| Formula | Space group | System | Theory | Remark | Result |
|---|---|---|---|---|---|
| AlAu₂Ca | P6₃/mmc | - | GGA-PBEsol | - | incompressibility 71 GPa |
| HfTe | I41md | +2.25% shear strain between [110] and [001] | MACE-MPA-0 (machine-learned potential) | without LO-TO splitting | highest phonon wavenumber at q = 0 (without LO–TO splitting) 164 cm⁻¹ |
| SrZrP2O8 | P-3 | - | HSE06 hybrid DFT | - | formation energy -2.9 eV atom⁻¹ |
| Sc3WZn2 | P4/mmm | - | HSE06 hybrid DFT | doubtful: it relaxed to a cell whose proportions differ from the given one's by over 8% | volume 19 Å³ per atom |
| HfTiZnGa | I-4m2 | - | r2SCAN meta-GGA | - | mean density of states in a window of roughly ±0.2 eV centred on EF 0.734 states/eV per atom; mean magnitude of the group velocity on the Fermi surface 3.486 10⁵ m/s |
| BaHf₂O₆Sr | R3 | +2.25% shear strain between [0001] and [11-20] | r2SCAN meta-GGA | - | static εr 13 |
| GeSb₂Se₂Te₂ | R3̄m | +2% biaxial strain in the (10-10) plane, other dimensions held | PET-OMat-S (machine-learned potential) | - | min. optical phonon freq. at Γ (imag. as negative) -50.93 cm⁻¹ |
| CdMgSSe | Pmm2 | at 0.5 GPa | GGA-PBEsol | - | min. optical phonon freq. at Γ (imag. as negative) 61.16 cm⁻¹; κl,avg (300 K) 7.753 W/m-K; κl,avg (300 K, no isotope scattering) 7.992 W/m-K |
| Au₂GaY₃ | P4/mmm | -0.75% uniaxial strain along [100] | MACE-MPA-0 (machine-learned potential) | - | min. optical phonon freq. at Γ (imag. as negative) 42.22 cm⁻¹ |
| BiLi₉Sb₂ | Immm | - | GGA-PBEsol | doubtful | direction-averaged optical dielectric constant 10.77; static refractive index n(0) averaged over directions 3.282 |
| CuGeInS₄ | I4̄ | +1% biaxial strain in the (100) plane | GGA-PBEsol | without LO-TO splitting | highest phonon wavenumber at q = 0 (without LO–TO splitting) 372 cm⁻¹ |
| GeSbScTe₄ | R3m | - | DFT-LDA | - | incompressibility 43 GPa |